Simulation summary

r2SCAN meta-GGA gives delta′-NbN (+0.75% strain applied along the [11̄00] axis) a lattice parameter a of 2.985 Å, a length of lattice vector c of 5.573 Å, a calculated density of 8.298 g/cm3, a mean distance to the closest neighbouring atom of 2.211 Å, a d_min(N–first shell) of 2.211 Å and a maximum first-shell N–neighbour separation r_max of 2.217 Å. As measured, unstrained NbN (phase not stated) has a density of 8.4 g/cm³ (298 K). As measured, unstrained NbN (δ (NbN II), hexagonal, P63/mmc) has a = 2.968, c = 5.535 Å (X-ray powder diffraction).
optB88-vdW predicts that SrRuTeO6 (space group P312) has a max. atomic spin moment ms of 1.468 μB.
MS-PBEl gives Fe3PdC (space group Pm-3m) a near-Fermi-level density of states (DOS, window half-width ≈ 0.2 eV) of 0.685 states/eV per atom, a spin polarization around the Fermi energy of -67.79 % and a max. atomic spin moment ms of 2.759 μB.
DFT (PBEsol) gives tetragonal CdRb₂F₂I₂ (space group I4/mmm) (biaxial ε∥ = -0.5%, (001) plane) a total (electronic + ionic) dielectric constant of 8.0.
rVV10 gives rhombohedral Pb₂CaBr₆ (space group R3̄m) (remark: without LO-TO splitting) a maximum zone-center phonon frequency (no LO-TO splitting) of 214 1/cm.
r2SCAN meta-GGA gives In2TeS4 (space group I4/m) a CBM effective mass of 0.32 m_0.
rSCAN gives trigonal Al₃AgTi₂ (space group P3m1) a near-Fermi-level density of states (DOS, window half-width ≈ 0.2 eV) of 0.656 states/eV per atom.
r²SCANh predicts that orthorhombic CaGeO₃ (space group Cmcm) (lattice fixed to that of CaSnO₃) has a calculated minimum direct energy gap of 2.783 eV.
r²SCAN+D3(BJ) predicts that rhombohedral CB₄Cl₆O (space group R3m) (under 1.5 GPa pressure) (remark: without LO-TO splitting) has a maximum zone-center phonon frequency (no LO-TO splitting) of 2207 1/cm.
optB86b-vdW predicts that half-Heusler CoVGe has a volume per atom of 13.8 Å³ per atom.
HSE06 hybrid DFT predicts that orthorhombic PdSb₂ (space group Pnnm) (under uniaxial strain of +2.4% in the [010] direction, other dimensions fixed) has a calculated band-gap energy of 0.00 eV. As measured, unstrained PdSb2 (Pa-3) has a band gap of 0 eV (a metal, no gap).
LDA (VWN) predicts that monoclinic Pb₂Si₃C₃ (space group Pm) has a near-Fermi-level density of states (DOS, window half-width ≈ 0.2 eV) of 0.289 states/eV per atom.
r²SCAN+D3(BJ) predicts that monoclinic Bi₂Sb₂SeSTe₄ (space group P2/m) has a formation energy from the elements of -0.27 eV atom⁻¹.
DFT (PBEsol) predicts that rhombohedral BiAgSTe (space group R3m) (remark: without LO-TO splitting) has a maximum zone-center phonon frequency (no LO-TO splitting) of 180 1/cm.
DFT (PBEsol) predicts that Ti3VC2Ga2 (space group P3m1) has a lowest zone-center optical phonon frequency (negative if imaginary) of 94.92 1/cm, a basal-plane ρe-ph at 300 K of 23.73 μΩ·cm, a phonon resistivity ρph parallel to c at T = 300 K of 51.05 μΩ·cm and an electronic mean free path at T = 300 K of 9.657 nm.
r2SCAN meta-GGA gives trigonal Ga₂AsSb (space group P3m1) a volume per atom of 25.8 Å³ per atom.
HSE06 hybrid DFT predicts that cubic Ta₂ZnN₄ (space group Fd3̄m) has a formation energy from the elements of -0.88 eV atom⁻¹.
vdW-DF gives HfMoTe4 (space group P2) a near-Fermi-level density of states (DOS, window half-width ≈ 0.4 eV) of 0.742 states/eV per atom.
HISS gives tetragonal Cu₂Sr₄N (space group I4/mmm) a near-Fermi-level density of states (DOS, window half-width ≈ 0.2 eV) of 0.409 states/eV per atom.
DFT-LDA gives cubic ZnIn₂MgF₆ (space group Fm3̄m) a formation energy from the elements of -2.51 eV atom⁻¹.
DFT-LDA gives Sn2SiC (space group P3m1) (+2% uniaxial strain along [0001]) (remark: without LO-TO splitting) a maximum zone-center phonon frequency (no LO-TO splitting) of 531 1/cm.
PET-OMAD-S (machine-learned potential) gives monoclinic Nb₂InAlO₈ (space group Cm) a bulk elastic modulus of 165 GPa.
r2SCAN meta-GGA gives half-Heusler PtMgSb (biaxial ε∥ = +1%, (110) plane) a calculated band-gap energy of 0.00 eV.
HISS predicts that trigonal Sn₂YN₃ (space group P3̄m1) has an elastic stiffness constant C11 of 247.6 GPa, an elastic stiffness constant C12 of 137.5 GPa, an elastic stiffness constant C13 of 110.4 GPa, an elastic stiffness constant C33 of 291.1 GPa and an elastic stiffness constant C44 of 30.49 GPa.
PET-OMat-S (machine-learned potential) gives chalcopyrite GaAgTe₂ (biaxial ε∥ = -3%, (110) plane) (remark: without LO-TO splitting) a maximum zone-center phonon frequency (no LO-TO splitting) of 201 1/cm.
DD-RSH-CAM predicts that triclinic Pb₃SnBa₂O₆ (space group P1) has a calculated band-gap energy of 2.86 eV.
DFT (PBEsol) predicts that tetragonal Mn₃Nb₂Ti (space group P4/mmm) (-0.5% strain applied along the [100] axis) (remark: without LO-TO splitting) has a maximum zone-center phonon frequency (no LO-TO splitting) of 329 1/cm.
r2SCAN meta-GGA gives TiTaNb6 (space group Amm2) (on the lattice of TiTaW6) a calculated band-gap energy of 0.00 eV.
DFT (PBEsol) predicts that orthorhombic BeSiP₂ (space group Pna2₁) has a harmonic mean of the directional hole effective masses of 0.384 m_0, a VRH shear modulus G of 69.10 GPa, an E_VRH of 167.7 GPa, an isotropic Poisson ratio (VRH) of 0.214 and a polycrystalline P-wave velocity of 8.720 km s⁻¹.
DFT (PBEsol) gives rhombohedral ScSr₂SbO₆ (space group R3̄) (remark: without LO-TO splitting) a maximum zone-center phonon frequency (no LO-TO splitting) of 763 1/cm.
mBEEF gives trigonal PbSe (space group P3m1) a calculated minimum direct energy gap of 1.581 eV. Experimentally, PbSe (rocksalt, Fm-3m) has a smallest direct gap of 0.29 eV (300 K, direct).
optB88-vdW predicts that hexagonal Ru₃V (space group P6₃/mmc) has a near-Fermi-level density of states (DOS, window half-width ≈ 0.2 eV) of 1.397 states/eV per atom.